compound	space group	system	method	result
Al$_3$NP$_2$	Imm2	under 20 GPa pressure	vdW-DF2	calculated min. direct gap 0.534 eV
ZrNb$_2$Te$_6$	P$\bar{3}$1m	-	rVV10	lowest zone-centre optic mode frequency (negative when imaginary) 70.66 cm^-1